Simulation summary

CsTlTi$_4$V$_6$O$_{24}$ in R$\bar{3}$ was studied in r²SCAN+U, where its mean atomic volume equals 15.2 Å³ per atom.
Within r²SCAN+rVV10, without spin-orbit coupling, at 300 K, GaAlSi₂As₂ in P6₃mc, No. 186 is found to have an electron DOS mass of 2.03 m₀ and a hole density-of-states effective mass of 1.02 m₀.
the YW$_2$Si$_2$C (001) surface in P4/mmm was studied in r2SCAN meta-GGA, where its surface energy per unit area equals 1.57 J m⁻².
Within DFT (PBEsol), the (311) surface of BeAl3 in Pm-3m is found to have a surface energy per unit area of 1.16 J m⁻².
Within r2SCAN meta-GGA, MgCu$_4$As$_2$ in R$\bar{3}$m is found to have a ρ of 6.91 g cm⁻³, an E$_{hull}$ (compound itself excluded from the hull) of 62 meV per atom, an energy of cohesion of 3.42 eV/atom and a Fermi-level density of states of 0.20 per eV per atom.
SrPb4SeS4 in I4/m was studied in HSE06 hybrid DFT, where its computed bandgap equals 1.63 eV.
SrLaNiRhC$_4$ in P4$_1$ (temperature: 300) was studied in Boltzmann equation in PET-MAD, on a structure that the potential relaxed and DFT didn't, where its ratio of coherences' conductivity κ$_C$ to total lattice thermal conductivity at room temperature (Boltzmann equation, machine-learned force field) equals 3.04 %, its four-phonon scattering fraction for heat-carrying phonons at room temperature (BTE, MLIP) equals 5.0 %, its MFP below which phonons contribute 50% of κ$_{lat}$ at room temperature (ML potential, BTE) equals 57.9 nm, its lattice thermal conductivity along the a axis at room temperature from the Boltzmann transport equation with a machine learning interatomic potential equals 6.18 W/(m K), its κ$_{lat}$ along the b axis at room temperature from the phonon Boltzmann equation with a machine-learned potential equals 6.18 W/(m K) and its lattice thermal conductivity along the c axis at room temperature (BTE, MLIP) equals 6.36 W/(m K).
ZnInGaSnO$_6$ in R3 was studied in HSE06 hybrid DFT, where its mean atomic volume equals 11.1 Å³ per atom.